Calculated properties

| compound | case | theory | remark | result |
|---|---|---|---|---|
| α-cristobalite SiO<sub>2</sub>(101) with a single-silanol surface concentration of 4.9 × 10¹⁴ cm⁻² | reaction O-Ta(NMe2)4* → O-TaH(NMe2)3* + MeN=CH2 (β-hydride elimination; following O-H* + Ta(NMe2)5 → O-Ta(NMe2)4* + HNMe2; the grafted Ta is bonded to one O of the surface), lateral cell size 1.63 nm² | transition-state theory on rev-vdW-DF2//r²SCAN+rVV10 | not checked against measurements; a lower path may exist; the products lie above the transition state; the saddle may be that of another motion | log10 of the first-order rate constant for barrier crossing in 1/s at 100 °C -9.5; log10 of the first-order rate constant for barrier crossing in 1/s at 200 °C -4.7; log10 of the first-order rate constant for barrier crossing in 1/s at 300 °C -1.5; log10 of the first-order rate constant for barrier crossing in 1/s at 400 °C 0.7 |
| β-Si<sub>3</sub>N<sub>4</sub>(0001) with surface group densities of 6.0 nm⁻² for NH<sub>2</sub> and 6.0 nm⁻² for NH | etch step (*N)2(*NH)Si(CH3) + HF(g) + H2O(g) → (*N)2(*NH)SiF + CH4(g) + H2O(g) (HF replacing CH3, with H2O as the proton's relay), 1.50 nm² slab model | transition-state theory on rev-vdW-DF2//r²SCAN+rVV10 | r2SCAN+rVV10 missed its lab check on barriers; a proton is already shared or passed in the adsorbed state | common logarithm of the rate coefficient in s⁻¹ for crossing the barrier from the adsorbed state at 25 °C -18.8; common logarithm of the rate coefficient in s⁻¹ for crossing the barrier from the adsorbed state at 250 °C -5.5; common logarithm of the rate coefficient in s⁻¹ for crossing the barrier from the adsorbed state at 600 °C 1.7 |